Calculated properties

Compound & Case & Method & Remark & Result \\
\hline
O_i near the a-Al$_2$O$_3$/a-In$_3$GaZn$_2$O$_8$ interface & 1.4 Å deep in amorphous Al$_2$O$_3$ measured from interface 2, +2 state with 1 Al and 2 O neighbours, -2 state with 3 Al and 1 In neighbours & HISS & one site in one model; the glass itself may hold the carrier; the same calculation in HSE06 missed its lab check & transition level above valence band of amorphous In3GaZn2O8 (+2/+1) 0.41 eV; transition level above valence band of amorphous In3GaZn2O8 (+1/0) 0.59 eV \\
O-site C with added H close to the a-HfO$_2$/a-In$_3$GaZn$_2$O$_8$ interface & 0.5 Å into the a-In$_3$GaZn$_2$O$_8$ from interface 1 & TASK & one site in one model; a metastable level in HSE06; the glass itself may hold the carrier; the passivant doesn't stay bonded at the defect; the defect moves or rebonds away from this site; includes a wider rearrangement of the stack; the same calculation in HSE06 missed its lab check & transition level above valence band of amorphous In3GaZn2O8 (+7/+5) 1.96 eV \\